Computed values

We ran PBEsol ΔSCF on r²SCAN+rVV10 geometries on a surface Cu atom (bonded to 7 Cu, and to C of the adsorbate; 0.1 Å above the adsorbate-free surface's top heavy atom; Cu-Cu 2.48 to 2.53 Å, Cu-adsorbate C 1.82 Å) beside the adsorbed product of the step CoCp(CO)2 → Co(C5H5)(CO)* + CO* on bare Cu(110) slab (θ = 0.93 nm⁻²) (remark: its lab check passed, but had no case like this; the product may have lower forms) and found that its Cu 2p3/2 binding energy (referenced to the Fermi level, calibrated to one measured line) is 933.34 eV and its ΔBE(Cu 2p3/2) vs. the substrate peak is 0.53 eV.

We ran r²SCAN ΔSCF on r²SCAN+rVV10 geometries on a surface Cu atom (bonded to O, and to O of the adsorbate; 0.6 Å below the adsorbate-free surface's top heavy atom) beside intact adsorbed acetylacetone (enol) on bare Cu2O(111) (coverage 0.81 per nm²) (remark: its lab check passed, but had no case like this; another termination may be more stable; the surface is metastable, as it has a lower form; includes a rearrangement of the slab; its calibration, in a metal, may not carry over; less sure for a transition metal in a compound) and found that its BE(Cu 2p3/2) relative to E_vac of the surface prior to adsorption (single-line experimental calibration) is 937.68 eV.

We ran r²SCAN ΔSCF on r²SCAN+rVV10 geometries on a Cu atom (in C5H12CuSi; bonded to 2 C, and to 2 O of the surface) of the adsorbed product of the step O-H* + Cu(hfac)(vtms) → O-Cu(vtms)* + Hhfac (vtms = vinyltrimethylsilane) on hydroxylated (-111) surface of monoclinic HfO2 with 2.3 terminal and 2.3 bridging OH groups per nm² (θ = 0.76 nm⁻²) (remark: its lab check passed, but had no case like this; its calibration, in a metal, may not carry over; the product may have lower forms; less sure for a transition metal in a compound) and found that its BE(Cu 2p3/2) relative to E_vac of the surface prior to adsorption (single-line experimental calibration) is 938.49 eV.